First-principles data

At the r²SCAN level, Ba3MgIn2 [P4/mmm] shows a Re(ε) at 633 nm of -8.1 and an imaginary permittivity ε″ at 633 nm of 12.

At the r²SCAN level, LaRuAl3 [P63/mmc] shows a Re(ε) at 633 nm of 6.1 and an imaginary permittivity ε″ at 633 nm of 18.

According to r²SCAN, La6AuIn [I4/mmm] has a Re(ε) at 633 nm of -12 and an imaginary permittivity ε″ at 633 nm of 23.

At the r²SCAN level, Sc3Mg3PtAu2 [P-62m] shows a Re(ε) at 633 nm of -7.7 and an imaginary permittivity ε″ at 633 nm of 13.

According to r²SCAN+U+rVV10, CuMn2O6 [P-31m] has a Re(ε) at 633 nm of 6.9 and an imaginary permittivity ε″ at 633 nm of 4.8.

According to r²SCAN, SrCa12Ag6 [Im-3] has a Re(ε) at 633 nm of -9.7 and an imaginary permittivity ε″ at 633 nm of 5.7.

At the r²SCAN level, Y2Ir4SnGe3 [P-4m2] shows a Re(ε) at 633 nm of 1.2 and an imaginary permittivity ε″ at 633 nm of 19.

According to r²SCAN, Ca4Ag3Si [R-3m] has a Re(ε) at 633 nm of -8.6 and an imaginary permittivity ε″ at 633 nm of 8.2.

At the r²SCAN level, SrPd4Ge [C2/m] shows a Re(ε) at 633 nm of -4.0 and an imaginary permittivity ε″ at 633 nm of 14.

According to r²SCAN, HfTaNb2 [Fm-3m] has a Re(ε) at 633 nm of -7.7 and an imaginary permittivity ε″ at 633 nm of 6.8.

According to r²SCAN, Ti2Ni2Sb [P4/mbm] has a Re(ε) at 633 nm of 0.11 and an imaginary permittivity ε″ at 633 nm of 33.

According to r²SCAN+rVV10, SrPd2Bi2 [P4/nmm] has a Re(ε) at 633 nm of -6.6 and an imaginary permittivity ε″ at 633 nm of 7.2.

According to r²SCAN, BaPd2GaSn [P4/nmm] has a Re(ε) at 633 nm of -8.9 and an imaginary permittivity ε″ at 633 nm of 11.

At the r²SCAN level, ScHf3Zr3N8 [R-3m] shows a Re(ε) at 633 nm of 0.58 and an imaginary permittivity ε″ at 633 nm of 3.1.

According to r²SCAN, Hf6CN5 [C2/m] has a Re(ε) at 633 nm of -14 and an imaginary permittivity ε″ at 633 nm of 2.4.

At the r²SCAN level, ZrIr4Ga3 [P4/mmm] shows a Re(ε) at 633 nm of 8.9 and an imaginary permittivity ε″ at 633 nm of 19.

According to r²SCAN, NiIrGa2 [P4/mmm] has a Re(ε) at 633 nm of -1.2 and an imaginary permittivity ε″ at 633 nm of 12.

According to r²SCAN, Ti2Ta6W [P-3m1] has a Re(ε) at 633 nm of -4.7 and an imaginary permittivity ε″ at 633 nm of 11.

According to r²SCAN, RhIrPt2 [P4/nmm] has a Re(ε) at 633 nm of -28 and an imaginary permittivity ε″ at 633 nm of 29.

According to r²SCAN, Sr2ScRhO6 [Fm-3m] has a Re(ε) at 633 nm of 1.6 and an imaginary permittivity ε″ at 633 nm of 4.2.

According to r²SCAN, CoPd6Cu [Fm-3m] has a Re(ε) at 633 nm of -14 and an imaginary permittivity ε″ at 633 nm of 19.

According to r²SCAN, NbRuPd [C2/m] has a Re(ε) at 633 nm of 4.5 and an imaginary permittivity ε″ at 633 nm of 38.

At the r²SCAN level, Sr2CuAu6Sn [C2/m] shows a Re(ε) at 633 nm of -8.7 and an imaginary permittivity ε″ at 633 nm of 14.

According to r²SCAN, Hf6CoSi2 [P-62m] has a Re(ε) at 633 nm of 1.1 and an imaginary permittivity ε″ at 633 nm of 21.

According to r²SCAN, LaRhIrGa2 [P4/nmm] has a Re(ε) at 633 nm of 2.9 and an imaginary permittivity ε″ at 633 nm of 20.

According to r²SCAN, LaRh2Ge2 [P4/nmm] has a Re(ε) at 633 nm of -1.7 and an imaginary permittivity ε″ at 633 nm of 12.

At the r²SCAN level, ZrTa14Nb [Cmmm] shows a Re(ε) at 633 nm of -5.7 and an imaginary permittivity ε″ at 633 nm of 6.6.

At the r²SCAN level, SrGa3 [P63/mmc] shows a Re(ε) at 633 nm of -2.6 and an imaginary permittivity ε″ at 633 nm of 15.

According to r²SCAN, MgPd2Pt4 [C2/m] has a Re(ε) at 633 nm of -17 and an imaginary permittivity ε″ at 633 nm of 24.

According to r²SCAN, La2Rh2Sb [Immm] has a Re(ε) at 633 nm of 9.9 and an imaginary permittivity ε″ at 633 nm of 18.

At the r²SCAN level, PtGeBi [P213] shows a Re(ε) at 633 nm of -2.6 and an imaginary permittivity ε″ at 633 nm of 28.

At the r²SCAN level, HfZrFe2 [P4/mmm] shows a Re(ε) at 633 nm of 4.0 and an imaginary permittivity ε″ at 633 nm of 23.